| Compound | Space group | Case | Functional | Remark | Result | lab value |
|---|---|---|---|---|---|---|
| tetragonal Zr2Si | I4/mcm, no. 140 | Al_Si defect, on 1 of 8 sublattice sites | PET-OMat-S (machine-learned potential) | - | substitution energy E_sub 1.32 eV | - |
| Mg2PCl | P-6m2 | - | r²SCAN | - | electron effective mass m* 0.32 m₀ | - |
| příbramite (CuSbSe2) | Pnma | (010) surface, 8.1 Å film | GGA-PBE | - | IP 4.91 eV | CuSbSe2 (Pnma): ionisation energy 4.88 eV (hydrazine solution-processed film) |
| orthorhombic PtPdZn2(110) surface | Pmmm, no. 47 | t_film = 6.6 Å | GGA-PBEsol | - | mean density of states in a window of roughly ±0.2 eV centred on EF 0.351 states/eV per atom | - |
| CoNiGeSi | Pmm2 | (110) surface, 4.4 Å film | PET-OMat-S (machine-learned potential) | - | surface energy 0.95 J/m2 | - |
| Cu(001) surface | - | t_film = 8.9 Å | BLYP | doubtful: it includes the strain energy of another functional's geometry | surface energy 0.88 J/m2 | Cu (Fm-3m): mean surface energy 1.725 J/m² |
| Bi2OSe2 | P4/nmm | (100) surface, 4.0 Å film | GGA-PBE | - | IP 5.62 eV | - |
| rhombohedral InAlPSb(11-20) surface | R3m, no. 160 | t_film = 6.5 Å | PBE+D3(BJ) | doubtful: it includes the strain energy of another functional's geometry | surface energy 0.78 J/m2 | - |